Computed values

Q: What does PBEsol on HSE06 geometries give for Ag on Si's site in diamond cubic Si (space group Fd-3m) (charge -1, spin 1, about C3v symmetry, nucleus: Si with 3 Si at 2.32 Å and 1 Ag at 2.41 Å, 2.41 Å from the atom with the most spin) (remark: the ground state is unsure)?
A: The spin-up minus spin-down electron count in the atom's Voronoi cell is 0.024 electrons.